compound  space group  system  method  result
Y2BiSbO8  Cmmm  (010) surface, 10.8 Å film  DFT-r2SCAN  ionisation energy 7.13 eV
AcCsS2(11-20) surface  R-3m  8.9 Å slab  DFT-PBEsol  CBM depth below vacuum 1.69 eV